ordered In₀.₅Al₀.₅P₀.₃₇₅As₀.₆₂₅ (space group #8), neutral As_P (next to 3 Al and 1 In), 32-site supercell; PBEsol; calculated largest energy gap near the Fermi level 0.847 eV; calculated gap between the highest occupied and lowest unoccupied levels 0.847 eV
(110)-oriented Sc₃TiIr₄ surface (space group #123), 6.6-Å-thick slab; HISS (remark: doubtful); density of states within about 0.2 eV of the Fermi energy 0.421 states/eV per atom
Cu2CdGeS4 (space group I-42m), (100) surface, 5.5 Å film; HSE06; ionisation energy 6.17 eV
Fe3Si (space group Fm-3m), Cd substituting for Fe (next to 8 Fe), 1 in 24; r2SCAN+rVV10 (remark: doubtful); net spin magnetic moment per cell 50.64 Bohr magnetons
(010)-oriented Y₃Sc₂InN₆ surface (space group #65), 21.3-Å-thick slab; vdW-DF-cx; ionisation energy 3.55 eV
(110)-oriented Ta₄MoCr surface (space group #123), 8.9-Å-thick slab; PET-OMat-S (machine-learned potential); surface energy γ 2.45 J/m²
orthorhombic LaYO3 (space group Pnma), (100) surface, 9.1 Å film; HSE06; mean nearest-neighbour (NN) spacing 2.222 Å; separation of the film's two opposite outermost atomic planes 7.643 Å; shortest interatomic distance 2.117 Å
Sc7Ga3N2 (space group Cmmm), neutral Ga vacancy (next to 2 Ga and 10 Sc), 24-atom cell; r2SCAN; average outward breathing displacement of the defect's nearest neighbours -0.042 Å; greatest distance moved by any host atom 0.756 Å
(001)-oriented Ti₂Cr₂C₃ surface (space group #12), 14.4-Å-thick slab; LDA; net spin moment 0.00 Bohr magnetons per atom
RbBe2F5 (space group C2); HSE06; calculated largest energy gap near the Fermi level 9.312 eV; calculated gap between the highest occupied and lowest unoccupied levels 9.312 eV
Nb₆VPd (space group #139); r2SCAN+SOC; density of states within about 0.4 eV of the Fermi energy 0.996 states/eV per atom
Hf2Zn (space group I4/mmm), Zr substituting for Hf, 1 in 18; N12; density of states within about 0.4 eV of the Fermi energy 0.737 states/eV per atom
(112̄0)-oriented V₂AlN surface (space group #194), 7.1-Å-thick slab; PBEsol; vacuum work function 3.86 eV
ordered BaSe₀.₄S₀.₄Te₀.₂ (space group #71); MACE-MPA-0 (machine-learned potential); polycrystalline shear modulus in the Voigt-Reuss-Hill approximation 22.57 GPa; VRH Young's modulus 56.67 GPa; highest Γ-point phonon frequency of the simulation cell 199.0 1/cm; mixing energy relative to Ba₅Se₄Te and Ba₅S₄Te in the Immm structure 9.075 meV per atom; Voigt-Reuss-Hill Poisson ratio ν_VRH 0.256; longitudinal sound speed in the polycrystalline material 3.850 km s⁻¹
S (space group P3221); vdW-DF3-opt1; bulk modulus B0 19 GPa [experimental value: S (orthorhombic, Fddd): bulk modulus = 7.7 GPa]
CoCuAgAl2 (space group Cmcm); WC; density of states within about 0.4 eV of the Fermi energy 0.754 states/eV per atom; spin polarisation of the electronic states near the Fermi level -52.97 %; maximum atom-resolved spin moment 1.650 Bohr magnetons